With r2SCAN, we obtain for a F atom occupying an O lattice site (site 1 of 3) in monoclinic NaH3N2C2O3 in P21/m, no. 11 (1 in 12) a substitution energy E_sub of -0.20 eV. With r2SCAN, we obtain for a neutral Al-on-C antisite in trigonal AlNbCN in P3m1, no. 156 (36-atom cell, from the pure elements) a formation energy of 4.19 eV. With LDA, we obtain for the (11-20) surface plane of rhombohedral Pd2Te3 in R-3, no. 148 (10.6 Å film) a density of electronic states g(E) within roughly 0.2 eV on either side of the Fermi level of 0.506 states/eV per atom. With r2SCAN, we obtain for the (101) surface plane of tetragonal V4GaGe in P4/mmm, no. 123 (11.7 Å film) (remark: doubtful) an average distance from each atom to its closest neighbor of 2.564 Å, a slab thickness d between the centres of the outermost atoms of 10.72 Å and a minimum nearest-neighbour distance of 2.519 Å. Calculations on the (110) surface plane of tetragonal Nb2VAu in P4/mmm, no. 123 (6.8 Å film) with r²SCAN+SOC yield a surface energy σ of 1.98 J/m2. With LDA, we obtain for an Y atom occupying a Zr lattice site in rhombohedral Zr2PdAl3 in R-3m, no. 166 (1 in 8) a density of electronic states g(E) within roughly 0.4 eV on either side of the Fermi level of 0.851 states/eV per atom. Calculations on SrScAgSe3 in Cmcm with r²SCAN+rVV10 (remark: doubtful: it includes the strain energy of another functional's geometry) yield a formation energy of -1.61 eV/atom. Calculations on Ge substituting for Sn in MoSn2 in I4/mcm (1 in 16) with PBEsol yield a substitution energy E_sub of 0.17 eV.